Calculations on a 2D form of Hf2TaS3Te3 with GGA-PBEsol yield an electronic DOS in a window of about ±0.4 eV centered on the Fermi energy of 0.411 states/eV per atom. With r²SCAN, we obtain for Bi_Te in AuSbTe2 (Cmmm) (1/16 substitution) (remark: doubtful) a substitution energy E_sub of 0.01 eV. Calculations on CaPtAs(11-20) surface (P-6m2) (d_slab = 6.3 Å) with HSE yield an electronic DOS in a window of about ±0.2 eV centered on the Fermi energy of 0.203 states/eV per atom. Calculations on the (001) surface of NpAs (Fm-3m) (5.7 Å film) with PBEsol+SOC yield a work function of 4.15 eV. With r2SCAN+SOC, we obtain for Mg_Bi (site 1 of 2) in rhombohedral BaBiO3 (25% Mg-doped) a calculated largest gap near EF of 0.224 eV and a calculated gap between the highest occupied and lowest unoccupied levels of 0.000 eV. With evGW0@r2SCAN, we obtain for anatase TiO2 (I4_1/amd) a calculated largest gap near EF of 4.154 eV and a calculated gap between the highest occupied and lowest unoccupied levels of 4.154 eV. Experiment gives it a band gap of 3.2 eV (anatase). Calculations on neutral V_Co (site 3 of 5) in FeCo14Ge (P4/mmm) (32-atom host supercell) with r²SCAN yield an electronic DOS in a window of about ±0.4 eV centered on the Fermi energy of 0.789 states/eV per atom, a spin polarization around the Fermi energy of -65.06 %, a total magnetization of the cell of 53.87 Bohr magnetons and a highest spin magnetic moment among all atomic sites of 2.969 Bohr magnetons. Calculations on the (11-20) surface of ZrNb3CN3 (P3m1) (4.6 Å film) with GGA-PBEsol yield a work function of 3.87 eV.